First-principles data

α-cristobalite SiO2(101) with 2.4 OSiMe3 and 2.4 OH per nm², O atom (in C5H8O2; bonded to H and C; donating an H bond to O) of reacted acetylacetone (enol) (turned into C6H11O2 (with CH3 from the slab, on Si)), coverage 0.61 per nm²; HSE06 ΔSCF on r2SCAN+rVV10 geometries (remark: its lab check passed, but had no case like this; one of several forms of this termination; other products may be lower); binding energy E_b of the oxygen 1s level with respect to the vacuum level of the surface without adsorbates (calibrated to one measured line) 537.19 eV; oxygen 1s core-electron binding energy shift (ΔCEBE) from the same level in the substrate -0.04 eV
amorphous phase of Hf2Si2O5N2, reaction Hf-N + NH3 → Hf-NH2 + H-N of one molecule with one Hf-N bond, averaged over 3 representative bonds; r2SCAN+rVV10 (remark: barely checked against measurements; a learned potential made the glass; probably about 0.2 eV too low, to judge by coupled cluster on molecules; the search is unsure in glasses with a metal; at some sites the attacked bond doesn't fully break; at some sites a higher saddle may lie on the way; at some sites it includes a lasting rearrangement of the glass); energy of the transition state with respect to the separated reactants (free molecule and glass) 1.79 eV
gaseous AlMe2(NHMe), name: dimethyl(methylamido)aluminium; PBE0-D3(BJ)//ωB97X-D3(BJ); vertical IP 8.59 eV
polar orthorhombic (Pca21) Hf0.5Zr0.5O2 with Y on 6.25% of the cation sites, Ga on 6.25% of the cation sites and compensating vacancies on 3.12% of the O sites, stress-free, one quasi-random Hf14Zr14Y2Ga2O62 cell, single domain, axis 1 the long one and 3 along the polarization as counted from fluorite; DFT-PBEsol (remark: not checked against measurements); stiffness tensor element c44 71 GPa; stiffness tensor element c55 61 GPa; stiffness tensor element c66 94 GPa
Si0.5Ge0.5(100)-(2×1), with one H on each dimer atom, then modified (added HCl: 0.8 per nm²), recoil ejection of Cl from the surface, kick along the outward normal to the Cl atom, which has 1 Cl-Si bond to the surface and is outermost, 1.22 nm² cell at 0 K, one trajectory after a recoil of 4.99 eV; r2SCAN molecular dynamics; max. Cl restoring force 2.50 eV/Å; height of the Cl atom above its initial position when the force peaks 0.60 angstrom; exit angle relative to the surface normal as the chlorine breaks free 19 degrees; lateral translational energy of Cl upon detachment from the surface 0.07 eV; kinetic energy in the slab upon escape of the chlorine atom 0.28 eV; max atomic displacement (slab atoms, at the time of Cl escape) 0.30 angstrom
gas-phase dissociative electron attachment e⁻ + SiHMe(OEt)2 → SiMe(OEt)2 + H⁻; r2SCAN-D4//ωB97X-D3(BJ) (remark: not checked against measurements); 0 K thermochemical limit for the reaction 3.16 eV
superlattice built from repeated rutile TiO2/ZrO2 (001) bilayers, 5 and 1 cation planes in turn, stress-free, space group Cmcm, the ideal rutile cell's axes a ≤ b; DFT-PBEsol (remark: the same calculation in PBEsol on the r2SCAN+rVV10 structure missed its lab check; the rutile cell can't hold a distortion that may lower it); high-frequency dielectric constant along a 6.62; ε_∞ (E ∥ b) 6.62; ε_∞ (E ∥ c) 7.88
amorphous In-Ga oxide (In:Ga = 2:1), O atom (bonded to 1 In and 2 Ga; to 2 In and 2 Ga without the defect; 2.77 Å from the defect) at an O vacancy holding one H (charge +1; as H on metal; the missing O was bonded to 2 In and 1 Ga; nearest metals In at 2.0 Å, In at 2.1 Å, Ga at 2.8 Å, In at 3.1 Å and Ga at 3.2 Å); DFT-r2SCAN (remark: not checked against measurements; a learned potential made the glass; includes a lasting rearrangement of the glass; without the cell's charged background, about 0.2 eV higher per unit of positive charge; with the core hole its sign may differ); initial-state contribution to the O 1s binding energy shift from the average over O atoms in the defect-free film 0.41 eV; ΔE_B(O 1s, initial state) with respect to the same site in the defect-free cell 0.00 eV
BN (F-43m, No. 216), fluorine on the nitrogen site (FN), uncharged; PBEsol (partly with r2SCAN force constants) + T-matrix (remark: not checked against measurements; from a small supercell, whose images affect the defect strongly; rough, as a distortion around the defect is nearly unstable); phonon frequency at the scattering resonance 5.1 THz
SiH2 surface species on tetragonal MoSi2(110) with Mo and Si in the outermost layer; rev-vdW-DF2; shortest bond from adsorbate Si to surface Si 2.28 angstrom; shortest adsorbate-to-substrate Si–Mo bond distance 2.61 angstrom; shortest adsorbate-to-substrate H–Mo bond distance 1.84 angstrom; longest Si-H bond length in the adsorbate 1.80 angstrom
transition state of the gas-phase ligand exchange NiCp2 + Al(CH3)3 → Ni(CH3)Cp + Al(CH3)2Cp, S = 1 pathway, step 1 of 2; ωB97X-D3(BJ); aluminum–carbon distance for the bond that the reaction forms 2.43 angstrom; MBO of the Al–C bond that forms in the reaction 0.36
MoIr3 (P63/mmc, No. 194); r2SCAN + SOC (remark: not checked against measurements); electron-phonon coupling constant λ 0.400; λ_tr along the a axis 0.404; transport electron-phonon coupling constant λ_tr along c 0.422; Allen-Dynes logarithmic average phonon frequency 18.8 meV
H-covered GaN(0001)-2×2 with N adatoms, reaction CH3(g) + H* → CH4(g) (abstraction by a radical) at a surface N adatom, 1.05 nm² cell; HSE06-D3(BJ)//r2SCAN+rVV10 (remark: not checked against measurements); reaction energy ΔE, separated reactants → separated products 0.21 eV; reaction energy from separated reactants to adsorbed products, before desorption 0.10 eV; energy required to desorb the gaseous product 0.11 eV
tetragonal (P42/nmc) ZrO2 with Ce on 6.25% of the cation sites, clamped to the polar phase's (111) plane at +1% biaxial strain, in its own lowest orientation, one quasi-random Zr30Ce2O64 cell; HSE06 on r2SCAN+rVV10 geometries (remark: not checked against measurements); theoretical bandgap energy (counting any defect levels) 4.23 eV
amorphous In-Ga-Zn oxide (In:Ga:Zn = 2:3:1), H atom (neighbours Ga at 1.58 Å (which has 2 O), In at 2.17 Å (5 O); nearest O at 2.40 and 2.66 Å) at an O vacancy holding two H (charge 0; as two H on metals; the missing O was bonded to 2 In, 1 Ga and 1 Zn; nearest metals In at 1.8 Å, Ga at 2.1 Å, Zn at 2.4 Å, In at 2.4 Å and In at 3.4 Å); HSE06 on r2SCAN geometries (remark: such values missed their lab check, which had only other elements; a learned potential made the glass); ²H NMR quadrupolar coupling parameter C_Q 0.084 MHz; quadrupolar asymmetry parameter η_Q 0.07
aqueous cleavage of the Sn-O bond of Sn(OH)3-OZn(OH)(H2O)2 (a cluster model of an oxide of In, Ga, Zn or Sn, such as IGZO or ITO) by water, hydrolysis pathway, in pure water, 3 extra water molecules treated explicitly; ωB97M-V/C-PCM//B3LYP-D4 (remark: this method missed its lab check; the change with temperature is unreliable; the metal has fewer neighbors than in many solids, so may react far more easily than its film; the metal may hold too few waters; ωB97M-V's barriers on metals are below measured ones; forms with a further bridge, which can be much lower, were left out); common logarithm of the transition-state theory (TST) rate per bond per second in pure water at 80 °C 4.8; common logarithm of the transition-state theory (TST) rate per bond per second in pure water at 160 °C 6.1
wurtzite Al0.67Sc0.33N with Lu on 16.7% of the cation sites, stress-free, one quasi-random Al24Sc16Lu8N48 cell, single domain; DFT (LDA) (remark: the same calculation in r2SCAN+rVV10 missed its lab check); piezoelectric charge coefficient (d33) 100.5 pm/V; piezoelectric charge coefficient (d31) -34.4 pm/V; piezoelectric charge coefficient (d15) -1.5 pm/V; effective piezoelectric coefficient d33,f of a clamped film along c 28.05 pm/V
gas-phase dissociation AsH2(NHtBu)⁺ → AsH(NHtBu) + H⁺; ωB97M-V//ωB97X-D3(BJ) (remark: not checked against measurements; the ion is at best metastable); dissociation energy at 0 K 8.37 eV
cubic (zinc blende) GaN with 18.8 cation% substitutional Be and compensating N vacancies (6.25% of N sites), relaxed lattice parameters and positions (zero stress), one Ga39Be9N45 SQS, no configurational averaging; DFT (LDA) (remark: not checked against measurements); lattice constant a 4.396 angstrom
CsCl-type LaTl (Pm-3m, No. 221); r2SCAN + Boltzmann transport with electron-phonon scattering (remark: this method missed its lab check on Hall coefficients for a constant mean free path); ordinary low-field Hall coefficient R_H at 295 K (negative for electrons) -9.07 ×10⁻¹⁰ m³/C; phonon-limited Hall mobility μ_H at 295 K 16 cm² V⁻¹ s⁻¹
native copper oxide, modeled as Cu2O(100) with 5.6 bridging OH groups per nm², versus SiOCH, modeled as methylated amorphous SiO2 with 2.8 Si-CH3 and 1.4 OH groups per nm², initial uptake of bis(ethylcyclopentadienyl)ruthenium after the inhibitor butylphosphonic acid (100 Pa; a layer with a one-molecule gap in each cell wherever it stays, which leaves SiOCH with none), precursor partial pressure 10 Pa; transition-state theory on r2SCAN+rVV10 (no better than guessing on published processes) (remark: this method missed its lab check on sticking probabilities; first steps on ideal surfaces, not a film's selectivity; one patch of a glass that a learned potential made; the slab may have a lower form; this approach missed its lab check on selectivity; uptake on SiOCH may be too high; uptake on oxidised Cu is rough); log₁₀ of the uptake selectivity ratio, oxidized Cu over SiOCH, at 250 °C -11.8; log₁₀ of the uptake selectivity ratio, oxidized Cu over SiOCH, at 350 °C -10.6
a-InGaZnO (In:Ga:Zn = 4:1:1), O atom (bonded to 2 In, 1 Ga and 1 Zn; 3.73 Å from the defect) at an O vacancy (charge 0; the missing O was bonded to 4 In; nearest metals In at 1.7 Å, In at 1.9 Å, In at 2.4 Å, In at 2.7 Å and In at 3.5 Å); LAK on r2SCAN geometries (remark: such values missed their lab check; a learned potential made the glass); ¹⁷O quadrupole coupling constant (C_Q) -1.25 MHz
alpha-GeTe (R3m, No. 160), sodium at an interstitial site (Na_i); DFT-HSE06 (remark: a lower state may be missing; the carriers may be the host's own; a further charge may be stable; this method missed its lab check); sole stable charge state 1 e
β-Si3N4(0001) substrate with reactive-site densities of 6.0 NH2/nm² and 6.0 NH/nm², reaction N-SiH(NMe2)2* + H → N-SiH(NMe2)* + HNMe2 (ligand's removal by a hydrogen atom; following N-H* + SiH(NMe2)3 → N-SiH(NMe2)2* + HNMe2; the grafted Si is bonded to one NH of the surface), 1.50 nm² surface cell; HSE06-D3(BJ)//r2SCAN+rVV10 with a ωB97M-V cluster correction (remark: not checked against measurements); adsorption energy prior to reaction, negative for binding -0.03 eV; reaction energy ΔE, separated reactants → separated products 0.22 eV
transition state of the gas-phase ligand exchange SiH3N(CH3)2 + Al(CH3)3 → SiH3CH3 + Al(N(CH3)2)(CH3)2, S = 0 pathway; ωB97X-D3(BJ); imaginary frequency magnitude 290 cm^-1; bond length d_Si–Al of the additional bond between the two reacting species 2.79 angstrom; order of the additional silicon-aluminum bond between the two reacting species from Mayer analysis 0.16; Hirshfeld group charge Q of the atoms originating from the first reactant -0.01 e
the gas-phase dissociative electron attachment e⁻ + GeMe(OH) → GeMe + OH⁻; r2SCAN-D4//ωB97X-D3(BJ) (remark: not checked against measurements); 0 K thermochemical limit for the reaction 2.71 eV
gas-phase dissociative electron attachment e⁻ + HfCl4(PMe3) → HfCl3(PMe3) + Cl⁻; PBE0-D3(BJ)//ωB97X-D3(BJ) (remark: not checked against measurements); 0 K thermochemical limit for the reaction 1.50 eV
gas-phase reaction Al(N(CH3)2)(C2H5)2 → AlH(C2H5)2 + CH3NCH2; optB88-vdW//PBE0-D3(BJ) (remark: the same calculation in ωB97M-V missed its lab check on main-group barriers; the saddle lies below the separated products); ΔH‡ at 298 K for one step 135.8 kJ mol⁻¹
the gas-phase reaction TaMe5 + H2S → TaMe4(SH) + CH4; transition-state theory on r2SCAN-D4//PBE0-D3(BJ) (remark: not checked against measurements; the barrier from the reactants' complex may be much higher); common logarithm of the pseudo-unimolecular rate constant in s⁻¹ at 200 °C with the co-reactant at 100 Pa -0.4; common logarithm of the pseudo-unimolecular rate constant in s⁻¹ at 300 °C with the co-reactant at 100 Pa 0.0; common logarithm of the pseudo-unimolecular rate constant in s⁻¹ at 400 °C with the co-reactant at 100 Pa 0.3
N_O in low-density a-InGaZnO4 (5.24 g/cm³), O site originally coordinated by Zn (2.00 Å) and two In (2.04 and 2.05 Å); DFT-HSE06 (remark: a learned potential made the glass; not checked against measurements, and a related check on crystals missed; one site in one model); (-1/+1) defect level above the top of the valence band 1.74 eV
second transition state in the aqueous cleavage of the Ge-Si bond of Ge(SiH3)(OH)2-SiH3 (a cluster model of SiGe) by HF with HCl, 3 further explicit waters, etchant at 1 mol/L, its parts already together, associative path; at this point: Ge-Si breaks and H transfer; ωB97M-V/SMD//B3LYP-D4; Ge(central)–Si(leaving) Wiberg index 0.45; IAO-derived charge of the germanium center 1.06 e; leaving-silicon IAO charge 0.56 e
gas-phase bond fission of HO2 yielding O2 + H, parent molecule: hydroperoxyl radical; CCSD(T)//ωB97X-D3(BJ) (remark: not checked against measurements); energy required to break the bond at T = 0 K 2.05 eV